| compound | space group | case | functional | energy of formation [eV] |
|---|---|---|---|---|
| CaTaFe4 | No. 216 | neutral Fe antisite on the Ta site (Fe(Ta)), 24-atom cell, from the pure elements | MACE-MPA-0 (machine-learned potential) | 0.74 |